Computed values

the RPA on formation and cohesion (on r²SCAN's orbitals) gives TiMo$_2$N$_4$ [Pbcn, #60] a cohesive energy E$_{coh}$ from ACFDT-RPA of 6.05 eV atom⁻¹. DFT-r2SCAN predicts that Ni5Pt6 [P1] has a bulk modulus B$_0$ of 219 GPa.